- Zn at the Σ11 (113)[1-10] symmetric tilt grain boundary in fcc Ir, substituting for Ir, 2.72 solute atoms per nm²: DFT-r2SCAN shortest zinc-iridium distance 2.55 Å, Bader charge of the Zn solute 0.66 e, normal expansion relative to the clean grain boundary -0.02 Å